DFT results

polar orthorhombic (Pca21) HfO2 with Sr on 3.12% of the cation sites and W on 3.12% of the cation sites, zero stress, single Hf30SrWO64 SQS, single domain, axis 1 ∥ long axis, axis 3 ∥ P (fluorite reference) by r2SCAN+rVV10 (remark: not checked against measurements) => 33 component of the piezoelectric stress tensor e -1.51 C/m², 31 component of the piezoelectric stress tensor e -2.03 C/m², 32 component of the piezoelectric stress tensor e -1.52 C/m², 15 component of the piezoelectric stress tensor e -0.27 C/m², 24 component of the piezoelectric stress tensor e 0.66 C/m²
polar orthorhombic (Pca21) Hf0.5Zr0.5O2 with Zn on 6.25% of the cation sites and W on 6.25% of the cation sites, zero stress, single Hf14Zr14Zn2W2O64 SQS, single domain, axis 1 ∥ long axis, axis 3 ∥ P (fluorite reference) by HSE06 (remark: not checked against measurements) => 33 component of the piezoelectric stress tensor e -1.56 C/m², 31 component of the piezoelectric stress tensor e -2.90 C/m², 32 component of the piezoelectric stress tensor e -1.80 C/m², 15 component of the piezoelectric stress tensor e -0.46 C/m², 24 component of the piezoelectric stress tensor e 0.54 C/m²
wurtzite Al0.67Sc0.33N with 2.08% Mg and 2.08% Si on the cation sublattice, zero stress, single Al30Sc16SiMgN48 SQS, monodomain state by LDA (remark: not checked against measurements) => 33 component of the piezoelectric stress tensor e 2.84 C/m², 31 component of the piezoelectric stress tensor e -0.80 C/m², 15 component of the piezoelectric stress tensor e -0.26 C/m², thin-film piezoelectric stress constant e31,f (clamped) -2.94 C/m²
polar Pca2₁ phase of ZrO2 with 6.25 cat.% Sc and H on 3.12% of anion sites, zero stress, single Zr30Sc2O62H2 SQS, single domain, axis 1 ∥ long axis, axis 3 ∥ P (fluorite reference) by LDA (remark: not checked against measurements) => 33 component of the piezoelectric stress tensor e -1.61 C/m², 31 component of the piezoelectric stress tensor e -1.07 C/m², 32 component of the piezoelectric stress tensor e -1.61 C/m², 15 component of the piezoelectric stress tensor e -0.17 C/m², 24 component of the piezoelectric stress tensor e 0.69 C/m²
cation-substituted wurtzite AlN with 25 Mg and 25 Hf atoms per 100 cation sites and the dopants filling whole columns normal to the basal plane, unstrained single-domain Al24Mg12Hf12N48 supercell by HSE06 (remark: not checked against measurements) => 33 component of the piezoelectric stress tensor e 2.96 C/m², 31 component of the piezoelectric stress tensor e -0.82 C/m², 15 component of the piezoelectric stress tensor e -0.19 C/m², thin-film piezoelectric stress constant e31,f (clamped) -2.61 C/m²
polar orthorhombic (Pca21) Hf0.5Zr0.5O2 with Al on 3.12% of the cation sites and P on 3.12% of the cation sites, zero stress, single Hf15Zr15AlPO64 SQS, single domain, axis 1 ∥ long axis, axis 3 ∥ P (fluorite reference) by r2SCAN+rVV10 (remark: not checked against measurements) => 33 component of the piezoelectric stress tensor e -1.44 C/m², 31 component of the piezoelectric stress tensor e -1.67 C/m², 32 component of the piezoelectric stress tensor e -1.50 C/m², 15 component of the piezoelectric stress tensor e -0.28 C/m², 24 component of the piezoelectric stress tensor e 0.58 C/m²
Y,Si-codoped polar orthorhombic (Pca2_1) ZrO2 with Y on 12.5% and Si on 6.25% of the cation sites and compensating vacancies on 3.12% of the O sites, zero stress, single Zr26Y4Si2O62 SQS, single domain, axis 1 ∥ long axis, axis 3 ∥ P (fluorite reference) by r2SCAN (remark: not checked against measurements) => 33 component of the piezoelectric stress tensor e -0.79 C/m², 31 component of the piezoelectric stress tensor e -0.53 C/m², 32 component of the piezoelectric stress tensor e -0.98 C/m², 15 component of the piezoelectric stress tensor e 0.09 C/m², 24 component of the piezoelectric stress tensor e 0.80 C/m²
polar orthorhombic (Pca21) ZrO2 with Y on 6.25% of the cation sites and V on 6.25% of the cation sites, zero stress, single Zr28Y2V2O64 SQS, single domain, axis 1 ∥ long axis, axis 3 ∥ P (fluorite reference) by r2SCAN (remark: not checked against measurements; the polar phase is strongly distorted; functionals disagree widely) => 33 component of the piezoelectric stress tensor e -1.90 C/m²
polar orthorhombic (Pca21) HfO2 with N on 3.12% of the anion sites and H on 3.12% of the anion sites, stress-free, Hf32O60N2H2 cell, single domain, axis 1 the long one and 3 along the polarization as counted from fluorite by LDA (remark: not checked against measurements) => 33 component of the piezoelectric stress tensor e -1.17 C/m², 31 component of the piezoelectric stress tensor e -1.13 C/m², 32 component of the piezoelectric stress tensor e -1.26 C/m², 15 component of the piezoelectric stress tensor e -0.16 C/m², 24 component of the piezoelectric stress tensor e 0.62 C/m²
polar orthorhombic (Pca21) Hf0.25Zr0.75O2 with Al on 12.5% of the cation sites and compensating vacancies on 3.12% of the O sites, stress-free, one quasi-random Zr21Hf7Al4O62 cell, single domain, axis 1 the long one and 3 along the polarization as counted from fluorite by PBEsol (remark: not checked against measurements; a more distorted form of the stress-free polar phase is lower; functionals disagree widely) => 33 component of the piezoelectric stress tensor e -3.06 C/m²
polar orthorhombic (Pca21) ZrO2 with Ca on 6.25% of the cation sites and Mo on 6.25% of the cation sites, stress-free, one quasi-random Zr28Ca2Mo2O64 cell, single domain, axis 1 the long one and 3 along the polarization as counted from fluorite by r2SCAN (remark: not checked against measurements) => 33 component of the piezoelectric stress tensor e -2.30 C/m², 31 component of the piezoelectric stress tensor e -3.48 C/m², 32 component of the piezoelectric stress tensor e -2.71 C/m², 15 component of the piezoelectric stress tensor e -0.42 C/m², 24 component of the piezoelectric stress tensor e 0.78 C/m²
polar orthorhombic (Pca21) HfO2 with Ho on 12.5% of the cation sites and compensating vacancies on 3.12% of the O sites, stress-free, one quasi-random Hf28Ho4O62 cell, single domain, axis 1 the long one and 3 along the polarization as counted from fluorite by r2SCAN (remark: not checked against measurements) => 33 component of the piezoelectric stress tensor e -0.68 C/m², 31 component of the piezoelectric stress tensor e -0.61 C/m², 32 component of the piezoelectric stress tensor e -1.05 C/m², 15 component of the piezoelectric stress tensor e 0.09 C/m², 24 component of the piezoelectric stress tensor e 0.63 C/m²
polar orthorhombic (Pca21) ZrO2 with Al on 3.12% of the cation sites and H on 1.56% of the anion sites, stress-free, one quasi-random Zr31AlO63H cell, single domain, axis 1 the long one and 3 along the polarization as counted from fluorite by PBEsol (remark: not checked against measurements) => 33 component of the piezoelectric stress tensor e -1.73 C/m², 31 component of the piezoelectric stress tensor e -1.65 C/m², 32 component of the piezoelectric stress tensor e -1.84 C/m², 15 component of the piezoelectric stress tensor e -0.28 C/m², 24 component of the piezoelectric stress tensor e 0.79 C/m²
wurtzite ZnO with 8.33% Na and 8.33% Sc on the cation sublattice, zero stress, single Zn40Na4Sc4O48 SQS, monodomain state by r2SCAN+rVV10 (remark: not checked against measurements) => 33 component of the piezoelectric stress tensor e 1.50 C/m², 31 component of the piezoelectric stress tensor e -0.63 C/m², 15 component of the piezoelectric stress tensor e -0.46 C/m², thin-film piezoelectric stress constant e31,f (clamped) -1.60 C/m²
polar orthorhombic (Pca21) Hf0.5Zr0.5O2 with N on 3.12% of the anion sites and compensating vacancies on 1.56% of the O sites, (111) film at 0% biaxial strain, one quasi-random Hf16Zr16O61N2 cell, single domain, axis 1 the long one and 3 along the polarization as counted from fluorite by PBEsol (remark: not checked against measurements) => 33 component of the piezoelectric stress tensor e -1.12 C/m², 31 component of the piezoelectric stress tensor e -1.32 C/m², 32 component of the piezoelectric stress tensor e -1.40 C/m², 15 component of the piezoelectric stress tensor e -0.19 C/m², 24 component of the piezoelectric stress tensor e 0.69 C/m²